First-principles data

| Compound | Symmetry | System | Functional | Remark | Si 2p XPS binding energy shift from the pristine host (initial-state approximation, one atom 4.4 Å away from the defect center) [eV] |
|---|---|---|---|---|---|
| 4H-silicon carbide | P6_3mc | C_Si-B_Si associate, polytype 4H, defect charge +1, Si position with 4-fold C coordination at 1.88-1.89 Å | r²SCAN | such values missed their lab check; the frozen core may make Si's shifts 10 to 20% too large | 0.36 |